[MACE-MPA-0 (machine-learned potential)] trigonal Sc2GeS [No. 156]: average volume per atom = 19.3 Å3/atom
[SevenNet-l3i5 (machine-learned potential)] tetragonal Cd3BN3 [No. 123]: Voigt–Reuss–Hill shear modulus = 24.55 GPa, Young's modulus E in the Hill approximation = 67.58 GPa, elastic stiffness constant C11 = 149.3 GPa, elastic stiffness constant C12 = 67.79 GPa, elastic stiffness constant C13 = 61.10 GPa, elastic stiffness constant C33 = 142.8 GPa
[DFT-PBEsol] tetragonal AgCuHgSiS4 [No. 82]: harmonic mean of the directional hole effective masses = 0.293 m_e
[DFT-PBEsol] tetragonal MoCo4Ga3 [No. 123]: bulk modulus K = 221 GPa
[DFT-HSE06] rhombohedral Zn4STe3 [No. 160] (remark: doubtful: it includes the strain energy of another functional's geometry): ΔEf = -0.64 eV/atom
[DFT-HSE06] rhombohedral Sc5CuSe6S2 [No. 160], +0.5% biaxial strain in the (0001) plane: average volume per atom = 23.7 Å3/atom
[DFT-HSE06] trigonal Mg5SnS4Te2 [No. 156]: calculated band gap = 1.57 eV
[WC] FePt6Ni [P4/mmm], -2% biaxial strain in the (001) plane: density of states N(E) averaged over approximately EF ± 0.2 eV = 1.113 states/eV per atom, maximum local spin moment = 3.126 Bohr magnetons
[DFT (LDA)] orthorhombic CuAgAl2Te4 [No. 39]: average volume per atom = 28.2 Å3/atom
[DFT-HSE06] rhombohedral Mg3Hg5S8 [No. 160], at 3 GPa: average volume per atom = 23.6 Å3/atom
[DFT-r2SCAN] monoclinic MgZnSn2P4O16 [No. 12], +3% biaxial strain in the (001) plane, other dimensions held: CBM effective mass = 0.49 m_e
[DFT-PBEsol] triclinic Zn2HgTe3 [No. 1]: ΔEf = -0.20 eV/atom
[HISS] Al2W5 [R-3m]: density of states N(E) averaged over approximately EF ± 0.2 eV = 0.432 states/eV per atom
[DFT (LDA)] tetragonal BaRhCoSn2 [No. 129] (remark: doubtful): density of states N(E) averaged over approximately EF ± 0.2 eV = 0.857 states/eV per atom
[optB86b-vdW] tetragonal MnAu3 [No. 139] (remark: not the ground state): magnetic moment per atom = 1.07 μB per atom
[SevenNet-0 (machine-learned potential)] cubic VNbFe4 [No. 216], on the lattice of VReFe4: bulk modulus K = 435 GPa